reduced-density amorphous InGaZnO₄ (ρ = 5.53 g cm⁻³), O atom (bonded to 1 In and 2 Ga; 2.76 Å from the defect) (the lower in shift of 2 such) at an O vacancy holding one H (charge +1; as H on metal; the missing O was bonded to 2 In, 1 Ga and 1 Zn; nearest metals Ga at 1.7 Å, Zn at 2.0 Å, In at 2.6 Å, In at 2.9 Å and Ga at 3.2 Å) by r2SCAN (remark: not checked against measurements; a learned potential made the glass; without the cell's charged background, about 0.2 eV higher per unit of positive charge; with the core hole its sign may differ) → initial-state O 1s core-level binding energy shift relative to the O average in the defect-free film 0.76 eV, initial-state O 1s core-level binding energy shift relative to the same atom in the defect-free structure -0.09 eV